Formula; Case; Method; Remark; Distance between B and its nearest Si neighbour [angstrom]; Distance from B to each of its 2nd to 4th closest Si neighbours [angstrom]
4H-silicon carbide; point defect B(C), 4H polytype, quasi-cubic (k) C site, neutral, 1 unpaired electron; GGA-PBEsol; rough, as its electronic state depends on the k-points; 1.92; 1.94